triclinic C11H9ClN2O2 [P-1] by r2SCAN+rVV10 -> shear modulus 5.4 GPa, Young modulus 14.2 GPa, Poisson's ratio σ 0.32, ρ 1.55 g/cm3, B 11.6 GPa, A^U 9.4
tetragonal Ba5Pt2Sn [I4/mcm] by DFT-r2SCAN -> shear modulus 10.7 GPa, Young modulus 28.4 GPa, Poisson's ratio σ 0.33, ρ 6.71 g/cm3, B 27.9 GPa, A^U 0.55
orthorhombic nickel(II) aluminate [Imma] by r2SCAN+U -> shear modulus 119 GPa, Young modulus 304 GPa, Poisson's ratio σ 0.28, ρ 4.51 g/cm3, B 226 GPa, A^U 0.29 [measured: NiAl2O4 (spinel, Fd-3m): density 4.45 g/cm³]
orthorhombic SrZnAl2 [Cmcm] by DFT-r2SCAN -> shear modulus 32.6 GPa, Young modulus 79.8 GPa, Poisson's ratio σ 0.23, ρ 3.78 g/cm3, B 46.6 GPa, A^U 0.88
monoclinic BaAg2Se2 [C2/c] by r2SCAN+rVV10 -> shear modulus 11.3 GPa, Young modulus 31.2 GPa, Poisson's ratio σ 0.38, ρ 6.05 g/cm3, B 41.7 GPa, A^U 7.1
tetragonal V3MnFe2 [P4/mmm] by DFT-r2SCAN -> shear modulus 96.5 GPa, Young modulus 226 GPa, Poisson's ratio σ 0.17, ρ 6.73 g/cm3, B 115 GPa, A^U 0.01
tetragonal Ba2Ca2BiSbN [I4mm] by r2SCAN+rVV10 -> shear modulus 22.0 GPa, Young modulus 56.0 GPa, Poisson's ratio σ 0.27, ρ 5.33 g/cm3, B 41.0 GPa, A^U 0.96
tetragonal Sc2TiCu [P4/mmm] by DFT-r2SCAN -> shear modulus 30.9 GPa, Young modulus 81.6 GPa, Poisson's ratio σ 0.32, ρ 4.36 g/cm3, B 76.0 GPa, A^U 1.8